Simulation summary

crystal & case & functional & remark & result \\
\hline
Y/Ta co-doped tetragonal Hf$_{0.5}$Zr$_{0.5}$O$_2$ (P42/nmc) with 6.25% Y and 6.25% Ta on the cation sites & clamped to the polar phase's (001) plane at 0% biaxial strain, in its own lowest orientation, one quasi-random Hf14Zr14Y2Ta2O64 cell & LDA & the same calculation in r2SCAN+rVV10 missed its lab check; linear only in small fields & mean static relative permittivity at constant strain 60.2; static relative permittivity perpendicular to the film plane, strain held fixed, 4-fold axis lying in the plane 87.5; smallest principal component of the clamped static dielectric tensor 20.8; intermediate principal value of the clamped static dielectric tensor 71.9; maximum principal value of the clamped static dielectric tensor (constant strain) 87.9 \\
rutile TiO2 & (101) film clamped to the lattice of IrO2, space group P21/c, the ideal rutile cell's axes, single domain at 0 K and fixed strain & r2SCAN+rVV10 with PBEsol's Born charges and ε∞ & this method missed its lab check; functionals disagree over twofold along one direction; undoped rutile TiO2 comes out much too soft & average static dielectric constant 249; zero-frequency dielectric constant for E ⊥ film plane 331; ε$_a$(0) 260; static dielectric constant along b 166; static k value in the c direction 321 \\
monoclinic (P21/c) ZrO2 with Gd on 18.8% of the cation sites and compensating vacancies on 4.69% of the O sites & stress-free, one quasi-random Zr26Gd6O61 cell & r2SCAN+rVV10 & - & mean static relative permittivity at constant strain 19.1; smallest principal component of the clamped static dielectric tensor 16.8; intermediate principal value of the clamped static dielectric tensor 19.7; maximum principal value of the clamped static dielectric tensor (constant strain) 20.8 \\
vacancy-compensated Gd-doped HfO$_2$ (monoclinic, P21/c) with 6.25% Gd on cation sites and 1.56% vacancies on O sites & clamped to the polar phase's (001) plane at +3% biaxial strain, in its own lowest orientation, one quasi-random Hf30Gd2O63 cell & r2SCAN+rVV10 & not checked against measurements & mean static relative permittivity at constant strain 17.6; strain-clamped static permittivity along the film normal, with both the long axis and the twofold axis in the plane of the film 19.2; mean high-frequency relative permittivity 4.50; smallest principal component of the clamped static dielectric tensor 15.2; intermediate principal value of the clamped static dielectric tensor 18.2; maximum principal value of the clamped static dielectric tensor (constant strain) 19.3 \\
Al,Nb-codoped polar orthorhombic HfO$_2$ (Pca2₁) with 6.25% Al and 6.25% Nb on the cation sites & (001) film at 0% biaxial strain, one quasi-random Hf28Al2Nb2O64 cell & GGA-PBEsol & not checked against measurements & mean static relative permittivity at constant strain 23.5; low-frequency dielectric constant along the growth direction at constant strain 24.4; mean high-frequency relative permittivity 5.19; static k value along the long a-axis at fixed strain 20.1; constant-strain static dielectric constant, b-axis component 25.9; ε$_{cc}$(0) at fixed strain, c being the polar axis 24.4 \\
a (100) superlattice of rutile TiO2 and GeO2 & 1 and 1 cation planes in turn, stress-free, space group Cmmm, the ideal rutile cell's axes, single domain at 0 K and fixed strain & LDA & the same calculation in r2SCAN+rVV10 missed its lab check; undoped rutile TiO2 comes out much too soft & average static dielectric constant 56.5; out-of-plane static relative permittivity 28.4; ε$_a$(0) 28.4; static dielectric constant along b 28.4; static k value in the c direction 113 \\
rutile TiO2 & (111) film at -3% biaxial strain, space group Cm, the ideal rutile cell's axes a ≤ b, single domain at 0 K and fixed strain & GGA-PBEsol & the same calculation in r2SCAN+rVV10 missed its lab check; functionals disagree over twofold along one direction; functionals disagree on how polar it is; the cell is polar, so this may be a frozen ferroelectric's response; undoped rutile TiO2 comes out much too soft & average static dielectric constant 125; zero-frequency dielectric constant for E ⊥ film plane 150; ε$_a$(0) 112; static dielectric constant along b 112; static k value in the c direction 151 \\
HfO$_2$:Y (Pca2₁, 6.25% cation-site substitution, 1.56% of O sites vacant for charge balance) & (001) film at 0% biaxial strain, one quasi-random Hf30Y2O63 cell & GGA-PBEsol & not checked against measurements & mean static relative permittivity at constant strain 22.3; low-frequency dielectric constant along the growth direction at constant strain 23.0; mean high-frequency relative permittivity 5.06; static k value along the long a-axis at fixed strain 19.8; constant-strain static dielectric constant, b-axis component 24.1; ε$_{cc}$(0) at fixed strain, c being the polar axis 23.0 \\
polar orthorhombic (Pca21) HfO2 with Fe on 12.5% of the cation sites and compensating vacancies on 3.12% of the O sites & stress-free, one quasi-random Hf28Fe4O62 cell & GGA-PBEsol & the gap is narrow, which makes responses unsure & mean static relative permittivity at constant strain 25.1; static k value along the long a-axis at fixed strain 21.4; constant-strain static dielectric constant, b-axis component 25.3; ε$_{cc}$(0) at fixed strain, c being the polar axis 28.4 \\
Y/V co-doped tetragonal ZrO$_2$ (P42/nmc) with 3.12% Y and 3.12% V on the cation sites & stress-free, one quasi-random Zr30YVO64 cell & r2SCAN+rVV10 & this method missed its lab check & mean static relative permittivity at constant strain 41.0; smallest principal component of the clamped static dielectric tensor 20.5; intermediate principal value of the clamped static dielectric tensor 50.2; maximum principal value of the clamped static dielectric tensor (constant strain) 52.4 \\
monoclinic (P21/c) HfO2 & clamped to the polar phase's (011) plane at -2% biaxial strain, in its own lowest orientation & GGA-PBEsol & not checked against measurements & mean static relative permittivity at constant strain 20.4; static permittivity normal to the film (at fixed strain, with its long axis at about 45° to the film's normal, its twofold axis in the film's plane and the normal within its acute angle) 17.9; mean high-frequency relative permittivity 4.94; smallest principal component of the clamped static dielectric tensor 15.7; intermediate principal value of the clamped static dielectric tensor 20.6; maximum principal value of the clamped static dielectric tensor (constant strain) 24.9 \\
tetragonal P42/nmc Hf$_{0.5}$Zr$_{0.5}$O$_2$ with Ge substituting 6.25% of the cations & clamped to the polar phase's (111) plane at -3% biaxial strain, in its own lowest orientation, one quasi-random Hf15Zr15Ge2O64 cell & r2SCAN+rVV10 & this method missed its lab check; the tetragonal cell is distorted, and is tetragonal only on average & mean static relative permittivity at constant strain 28.7; out-of-plane static permittivity at fixed strain, fourfold axis about 55° from the film normal 28.7; smallest principal component of the clamped static dielectric tensor 17.3; intermediate principal value of the clamped static dielectric tensor 33.7; maximum principal value of the clamped static dielectric tensor (constant strain) 35.2 \\